Calculated properties

compound; symmetry; functional; remark; formation energy from the elements [eV atom⁻¹]
YScTa2O8; No. 3; LDA; doubtful: it includes the strain energy of another functional's geometry; -3.6